α-Al2O3 (R-3c), F on O's site next to F on O's site, charge -1, spin 1/2, about C1 symmetry, nucleus: F with 2 Al at 1.89 to 1.93 Å and 1 F at 2.06 Å, part of the defect, 1.89 Å from the atom with the most spin by r2SCAN on HSE06 geometries (remark: this charge is never the stable one; in a test radical the isotropic part was over 25% off the all-electron value) -> isotropic ¹⁹F hyperfine coupling a 120 MHz, axial ¹⁹F hyperfine coupling b (A∥ = a + 2b) 45.7 MHz
cubic Si (Fd-3m, #227), cleavage along a (111) plane doped with P at Si sites, 3.9 P per nm² or 1 per 2 primitive cells of the plane, neutral cell, cut between atomic planes 2.36 Å apart by r2SCAN -> traction (at a rigid opening of 2.2 Å) 1.86 GPa
alpha-quartz SiO2 (P3221), Hf on Si's site next to P on Si's site, charge 0, spin 1/2, about C1 symmetry, nucleus: Hf with 5 O at 1.91 to 2.82 Å, part of the defect, 3.17 Å from the atom with the most spin by r2SCAN on HSE06 geometries (remark: this charge is never the stable one) -> net spin on the atom (in its Voronoi cell) 0.002 electrons
oxygen-vacancy–sulfur complex near the interface of an amorphous HfO2 film on amorphous In2O3, 2.4 Å into the amorphous In2O3 from interface 1 by HSE06 (remark: one site in one model; a metastable level; the glass itself may hold the carrier; includes a wider rearrangement of the stack; its depth differs with its charge; this method missed its lab check) -> transition level above valence band of amorphous In2O3 (+1/0) 0.96 eV
CuAu-I ordered InGaAs2 (P-4m2), Hg on Ga's site, In and Ga in alternate (001) planes (the real alloy is mostly random), charge -1, atom: As with 1 Ga at 2.42 Å, 2 In at 2.59 Å and 1 Hg at 2.63 Å, 2.6 Å from the defect by r2SCAN -> Bader charge of As (ground state) -0.60 e, change in the Bader charge of As (from the perfect crystal) 0.09 e
galena (PbS) (Fm-3m, #225), interstitial Al (Al_i) by HSE06 -> distance from the Al atom to its nearest neighbour, S (charge +3) 2.26 Å
amorphous Ga-Zn oxide (Ga:Zn = 5:1), O atom (bonded to 2 Ga and 1 Zn; 3.76 Å from the defect) at interstitial H (charge +1; as a hydroxyl; nearest metals Ga at 2.5 Å, Ga at 2.5 Å, Ga at 2.8 Å, Zn at 3.1 Å and Zn at 3.3 Å) by r2SCAN (remark: not checked against measurements; a learned potential made the glass; without the cell's charged background, about 0.2 eV higher per unit of positive charge; with the core hole its sign may differ) -> initial-state O 1s binding-energy shift (relative to its element's mean in the defect-free film) -0.06 eV, initial-state O 1s binding-energy shift (relative to the same atom without the defect) 0.04 eV
Mo((CH3)3CN)2(N(CH3)2) adsorbed on Si-terminated Mo5Si3(110) by rev-vdW-DF2 (remark: this method missed its lab check) -> formation energy (against Mo(s), CH4(g), NH3(g) and H2(g)) 6.30 eV
wurtzite GaN with Be on 4.17% of the cation sites and Ti on 4.17% of the cation sites, stress-free, one quasi-random Ga44Be2Ti2N48 cell, lowest unconstrained path found for polarization reversal in 48 formula units by r2SCAN (remark: not checked against measurements) -> switching barrier 108.1 meV per formula unit
wurtzite GaN (P63mc), Pd on Ga's site, charge 0, spin 3/2, about C3v symmetry, nucleus: Ga with 4 N at 1.95 to 1.96 Å, 5.18 Å from the atom with the most spin by HSE06 (remark: the isotropic part lacks core polarization) -> isotropic ⁶⁹Ga hyperfine coupling a -1.69 MHz, axial ⁶⁹Ga hyperfine coupling b (A∥ = a + 2b) 0.14 MHz
SiH3(NMe2) adsorbed on Ge(100)-(2×1), with one SH and one H on each dimer, and every SH on the same side of the row, coverage 0.78 per nm², intact by r2SCAN+rVV10 (remark: not checked against measurements; at best metastable, as a reacted form is lower in r2SCAN+rVV10) -> adsorption energy (negative if bound) -0.43 eV
p(2×2)-O on Ru(0001) at a quarter monolayer in hcp hollows, band of the C-H stretch of CH3 bonded to N (the highest in wavenumber of 3 such; 3 modes per cell) at the reacting site after the step Ti(NMe2)4 → Ti(NMe2)3* + NMe2*, 1.0 nm² cell by r2SCAN+rVV10 (remark: such values missed their lab check in r2SCAN+rVV10; the product may have lower forms) -> harmonic wavenumber (intensity-weighted mean) 2984 cm-1, anharmonic wavenumber (Morse estimate) 2829 cm-1, harmonic wavenumber with D in place of H 2184 cm-1
amorphous indium gallium oxide with an atomic In:Ga ratio of 2:1, O atom (neighbours In at 2.17 Å (which has 5 O), In at 2.18 Å (6 O), In at 2.18 Å (5 O), In at 2.29 Å (6 O)), defect-free, quenched sample 7, 1 eV broadening, energy scale calibrated to ZnO's measured peak by r2SCAN with half a core hole (remark: not checked against measurements; a learned potential made the glass) -> peak cross-section of the O K-edge absorption (1st of 2 peaks) 1.49 Mb, peak cross-section of the O K-edge absorption (2nd of 2 peaks) 1.01 Mb
gaseous MgCp(NCO), name: (cyclopentadienyl)(isocyanato)magnesium by G0W0@ωB97X-D3(BJ)//ωB97X-D3(BJ) -> binding energy of occupied level 1 (counted from the highest, with levels of like energy grouped) 9.4 eV
H_i in a-In-Hf-Zn-O (In:Hf:Zn = 3:1:2), 145-atom sample no. 4, Fermi level at the conduction band minimum, against ½H2 by r2SCAN (remark: a learned potential made the glass; not checked against measurements) -> formation energy at the most stable site (charge +1) -0.98 eV, formation energy at the most stable site (charge -1, counting only the hydride at -1) 0.31 eV
As_Ga substitutional defect near the HfO2/GaAs(110) interface, 1.1 Å into the GaAs from interface 2, the lower (110) face of GaAs against HfO2, at a site bonded to 3 As + 1 O by HSE06 (remark: one site in one model; a metastable level; this method missed its lab check; includes rebonding) -> vertical level above valence band of GaAs (charge +2 to +1) 0.75 eV, relaxation energy after the vertical transition (charge +2 to +1) 0.50 eV, mass-weighted displacement ΔQ between the charge states (+2/+1) 7.0 amu^½ Å
pristine Mo(110) after an uptake of 3.6 F atoms nm⁻², recoil ejection of F from the surface, kick along the outward normal to the F atom, which has 3 F-Mo bonds to the surface and is outermost, 0.84 nm² cell at 0 K by r2SCAN (remark: this method missed its lab check on differences between elements' cohesive energies) -> frozen-atom removal energy (to take neutral F far away with every atom frozen) 5.41 eV
bulk PbF2 (Fm-3m), etch reaction PbF2(s) + 2 pyridine(g) → PbF2(py)2(g) (py = pyridine) by HSE06-D3(BJ)//r2SCAN+rVV10 (remark: only r2SCAN+rVV10 has a lab check's verdict) -> overall reaction energy per atom removed 0.98 eV
ZrHfO4 (Pc, #7), Y–Ti defect pair (Y_Zr–Ti_Hf), polar orthorhombic phase, Hf and Zr in alternate (001) planes, charge -1, atom: Y with 8 O at 2.18 to 3.04 Å, part of the defect by PBEsol ΔSCF on r2SCAN geometries (remark: such values missed their lab check, which had only other elements) -> core-level Y 3d binding-energy shift (relative to Y on Hf's site at charge -1) 0.13 eV
α-AlF3(01-12) at its sixfold-coordinated site, reaction Al(C2H5)3* → Al vacancy + Al(C2H5)3(g) at a top Al atom (originally bonded to 6 F), 1.92 nm² cell by RPBE//r2SCAN+rVV10 (remark: not checked against measurements; a state may be metastable) -> desorption energy of the etch product 0.75 eV
aminated monoclinic HfO2(001), with 3.8 bridging NH2 and 3.8 bridging OH per nm², then modified (NH2 replaced by Cl: 3.8 per nm²), recoil ejection of HfCl from the surface, kick along the outward normal to the group HfCl as a whole with ligands that it shared with its neighbours, which has 5 Hf-O and 1 Cl-Hf bonds to the surface and whose Hf lies 2.26 Å below the highest atom, 1.06 nm² cell at 0 K, one trajectory after a recoil of 14.53 eV, the departing fragment being the kicked atoms with any ligands that hung on them, less any that have broken away by r2SCAN molecular dynamics (remark: may be off, as the trajectory didn't conserve energy well) -> magnetic moment within the departing fragment's atomic spheres (at 14.8 fs) 0.00 μB, magnetic moment within the departing fragment's atomic spheres (at 31.3 fs) 0.00 μB, magnetic moment within the departing fragment's atomic spheres (at 49.3 fs) 0.00 μB, magnetic moment within the departing fragment's atomic spheres (at 71.8 fs) 0.00 μB, magnetic moment within the departing fragment's atomic spheres (at 98.8 fs) 0.00 μB, magnetic moment within the departing fragment's atomic spheres (at 132.25 fs) 0.00 μB
Al/Ni-terminated NiAl(110) with N in a subsurface interstitial position, the most weakly bound atom of an adsorbed layer of 10.0 N atoms/nm² (7 per cell), with the others left on the surface, most stable site 2.15 to 4.3 Å deep by rev-vdW-DF2 (remark: the layer reconstructs the surface, and other reconstructions may be lower) -> largest displacement of a host atom (in the cell, from all its N atoms together) 1.94 Å, strain energy of the host lattice (in the cell, from all its N atoms together) 6.95 eV
an O vacancy near the interface of SiO2 on the polar faces of 4H-SiC (model 3), 5.3 Å into the amorphous SiO2 from interface 1, the Si face, (0001), of 4H-SiC against SiO2, at a site bonded to 2 Si by HISS (remark: one site in one model; not converged with the cell's size; the same calculation in HSE06 missed its lab check) -> effective correlation energy U (charge +1) -2.12 eV
ligand-exchange pathway from IrH3F3 + SiH4 to IrH4F2 + SiH3F in the gas phase by PW6B95-D3(BJ)//ωB97X-D3(BJ) (remark: not checked against measurements; DFT didn't confirm the whole path; a species has a lower, rearranged form; strong spin-orbit coupling is left out; a species is a high-lying quartet, not what would really form) -> transition-state enthalpy at 298 K (relative to the separated reactants, quartet path, step 1 of 2) -47.4 kJ/mol
Al(N(CH3)2)2(iPr-amd) adsorbed on Al/Cu-terminated η2-CuAl(001) (axes b < c < a), iPr-amd: N,N'-diisopropylacetamidinate by detailed balance with unit sticking on r2SCAN+rVV10//rev-vdW-DF2 (remark: the same calculation in rev-vdW-DF2 missed its lab check on binding energies) -> log10 of the desorption rate constant in s⁻¹ (200 °C) -7.1, log10 of the desorption rate constant in s⁻¹ (300 °C) -2.0, log10 of the desorption rate constant in s⁻¹ (400 °C) 1.5
adsorbate-free Ta(110), band of the bend of CH bonded to two C and Ru (the 5th highest in wavenumber of 6 such; 2 modes per cell) at the reacting site after the step RuCp2 → Ru(C5H5)* + C5H5*, 1.2 nm² cell by r2SCAN+rVV10 (remark: such values missed their lab check in r2SCAN+rVV10; the product may have lower forms) -> harmonic wavenumber of the band's lowest mode 876 cm-1, harmonic wavenumber of the band's highest mode 886 cm-1
the reaction CHCHCHCHCCH* → CHCHCCHCCH* + H* on Ir(100) by rev-vdW-DF2 (remark: this method missed its lab check) -> activation barrier from the adsorbed reactant 0.67 eV
monoclinic ZrO2 (P21/c, #14), Ni at the Zr position (Ni_Zr), charge 0, spin 1, about C1 symmetry, nucleus: O with 1 Ni at 2.10 Å and 3 Zr at 2.10 to 2.22 Å, 2.1 Å from the atom with the most spin by PBEsol on HSE06 geometries (remark: a lower, rearranged state exists; not a gapped ground state in this method) -> isotropic ¹⁷O hyperfine coupling a -25.2 MHz, axial ¹⁷O hyperfine coupling b (A∥ = a + 2b) -7.67 MHz, quadrupole coupling eQVzz/h of ¹⁷O -2.41 MHz, net spin on the atom (in its Voronoi cell) 0.105 electrons
cubic Y2O3 (Ia-3), N on O's site next to N on O's site, in its lowest form at each charge by HSE06 (remark: not checked against measurements) -> relaxation volume (charge +2, Fermi level at the valence band top) 6.8 Å³, relaxation volume (charge +2, Fermi level at the conduction band bottom) 16.1 Å³
surface step CH3N(C)CH2CH(CH3)O* + O* → CH3N(C)CH2C(CH3)O* + OH* on the (111) face of nickel by harmonic transition-state theory on optB88-vdW//rev-vdW-DF2 (remark: the same calculation in rev-vdW-DF2 missed its lab check on barriers) -> log10 of the forward rate constant in s⁻¹ (200 °C, per site at unit coverages) -2.8, log10 of the forward rate constant in s⁻¹ (300 °C, per site at unit coverages) 0.0, log10 of the forward rate constant in s⁻¹ (400 °C, per site at unit coverages) 2.1, log10 of the backward rate constant in s⁻¹ (300 °C, per site at unit coverages) 4.2
cerium-doped α-Ga2O3 (R-3c), 6.25% Ga-site substitution, 2.6×10²¹ cm⁻³, periodic array of neutral dopants, at the undoped r2SCAN lattice, no spin-orbit coupling by LAK on r2SCAN geometries (remark: not checked against measurements; dopant states pin the Fermi level, so the carrier count is an estimate) -> shift on doping of the lowest level into which the valence band edge splits (minority spin) -0.091 eV, spectral weight of the lowest level into which the valence band edge splits (minority spin) 45 %, shift on doping of the second-lowest level into which the valence band edge splits (minority spin) 0.007 eV, spectral weight of the second-lowest level into which the valence band edge splits (minority spin) 34 %
OH⁻-mediated Ti–O bond cleavage in the TiF3-OSi(OH)3 cluster model of titanium silicate in aqueous solution, 3 further explicit waters, etchant at 1 mol/L, hydrolysis by ωB97M-V/SMD//B3LYP-D4 (remark: this method missed its lab check; the metal has fewer neighbors than in many solids, so may react far more easily than its film; the metal may hold too few waters; ωB97M-V's barriers on metals are below measured ones; forms with a further bridge, which can be much lower, were left out) -> gas-phase electronic part of the Gibbs energy barrier at 25 °C 41.8 kJ/mol, continuum solvation part of the Gibbs energy barrier at 25 °C -22.7 kJ/mol, zero-point part of the Gibbs energy barrier at 25 °C 3.3 kJ/mol, thermal enthalpy part of the Gibbs energy barrier at 25 °C -3.0 kJ/mol, entropic (-TΔS) part of the Gibbs energy barrier at 25 °C 5.1 kJ/mol